formula	space group	theory	result
AsS<sub>2</sub>	C2/m	HSE06	theoretical least direct gap 1.97 eV
Cs2Pd3Se4	Fmmm	r2SCAN+rVV10	bulk modulus 26 GPa